DFT results

DFT (r2SCAN) gives AlIn₅Sb₆ (Pmm2, orthorhombic) (remark: without LO-TO splitting) a highest Γ-point phonon frequency of 300 cm^-1.

DFT (r2SCAN) gives Ge₄MnS₂Se₃ (R3m, rhombohedral) (remark: not the ground state; without LO-TO splitting) a highest Γ-point phonon frequency of 259 cm^-1.

MACE-MPA-0 (machine-learned potential) predicts that Y2CuGa (P4/mmm) (remark: without LO-TO splitting) has a highest Γ-point phonon frequency of 153 cm^-1.

DFT (r2SCAN) gives Cd2Sn2As2BiSb (C2) (at 2 GPa) (remark: without LO-TO splitting) a highest Γ-point phonon frequency of 214 cm^-1.

DFT (PBEsol) gives Fe₂In₃Ru (P4/mmm, tetragonal) (remark: without LO-TO splitting) a highest Γ-point phonon frequency of 222 cm^-1.

DFT (PBEsol) gives BiCu₂LaO₂Se₂ (P4mm, tetragonal) (under biaxial strain of +0.5% in the (100) plane) (remark: without LO-TO splitting) a highest Γ-point phonon frequency of 421 cm^-1.

MACE-MPA-0 (machine-learned potential) predicts that Au₃Ti₂ (P4/nmm, tetragonal) (remark: without LO-TO splitting) has a highest Γ-point phonon frequency of 247 cm^-1.

MACE-MPA-0 (machine-learned potential) gives Hg₄SSe₃ (Cm, monoclinic) (remark: without LO-TO splitting) a highest Γ-point phonon frequency of 215 cm^-1.

DFT (PBEsol) gives InO₄W (Cmmm, orthorhombic) (ε_biax = +3% in the (001) plane, all other strains zero) (remark: without LO-TO splitting) a highest Γ-point phonon frequency of 680 cm^-1.

PET-OMat-S (machine-learned potential) predicts that CuGeIrS₄ (Imma, orthorhombic) (remark: without LO-TO splitting) has a highest Γ-point phonon frequency of 397 cm^-1.

DFT (LDA) predicts that Xe (P63/mmc) (remark: without LO-TO splitting) has a highest Γ-point phonon frequency of 52 cm^-1.

DFT (r2SCAN) predicts that Ta3ZrW2 (P4/mmm) (remark: without LO-TO splitting) has a highest Γ-point phonon frequency of 185 cm^-1.